Simulation summary

Zn4HgSeTe4 (P1), +2.4% biaxial strain in the (001) plane by PBEsol -> hole mass (harmonic mean over directions) 0.114 m_e, energy relative to the unstrained cell 7.288 meV/atom, mean in-plane stress, positive in tension 1.761 GPa
FeCo3Zn3O8 (C2/m) by PBE+U -> lattice constant a 10.45 Å, lattice constant b 6.066 Å, lattice constant c 6.021 Å, β of the conventional cell 124.9 °